Calculated properties

crystal & case & functional & remark & result \\
\hline
(0001)-oriented β-Si$_{3}$N$_{4}$ with surface concentrations of 6.0 × 10¹⁴ OH/cm² and 6.0 × 10¹⁴ NH/cm² & Cl atom (bonded to B; one of 2 alike) of intact adsorbed BCl3, adsorbed at a surface density of 0.67 × 10¹⁴ per cm² & r²SCAN+rVV10 & the surface is metastable, as it has a lower form; a bond of the surface opens & bond length Cl-B 1.81 Å; height above the adsorbate-free surface's top heavy atom 2.2 Å \\
bare a-Al$_{2}$O$_{3}$ & Cl atom (bonded to B, and to Al of the surface; one of 2 alike) of intact adsorbed BCl3, adsorbed at a surface density of 0.90 × 10¹⁴ per cm² & r²SCAN+rVV10 & one small patch, and a learned potential made the glass; at best metastable, as a reacted form is lower; a bond of the surface opens & bond length Cl-B 1.97 Å; bond length Cl-Al (to the surface) 2.42 Å; height above the adsorbate-free surface's top heavy atom 1.6 Å \\